Calculated properties

crystal, symmetry, system, method, result
Be4CsP3, P4/mmm, -, MACE-MPA-0 (machine-learned potential), lowest optical-branch frequency at the BZ center (negative for an imaginary mode) 72.84 cm^-1
Si4GeSn3, Pmm2, 1 GPa, r²SCAN, lowest optical-branch frequency at the BZ center (negative for an imaginary mode) 67.80 cm^-1
CuNiTe, P4/nmm, -, HSE, lowest optical-branch frequency at the BZ center (negative for an imaginary mode) 74.13 cm^-1
Pd3CdMgSi, R3m, uniaxial strain ∥ [1-100]: +1.6%, GGA-PBEsol, lowest optical-branch frequency at the BZ center (negative for an imaginary mode) -43.06 cm^-1
Fe3W, Pm-3m, -, r²SCAN, lowest optical-branch frequency at the BZ center (negative for an imaginary mode) 163.2 cm^-1
CaB2SiS6, P1, -, GGA-PBEsol, "lowest optical-branch frequency at the BZ center (negative for an imaginary mode) 74.49 cm^-1; mean clamped-ion dielectric constant 6.337; n_avg (long-wavelength limit, mean over directions) 2.517"
YAl3, Pm-3m, lattice fixed to that of Mg3Y, PET-MAD-S 1.6 (machine-learned potential), lowest optical-branch frequency at the BZ center (negative for an imaginary mode) -36.95 cm^-1
Bi4TeSe5, Cm, -, PET-MAD-S 1.6+D3(BJ) (machine-learned potential), lowest optical-branch frequency at the BZ center (negative for an imaginary mode) 38.10 cm^-1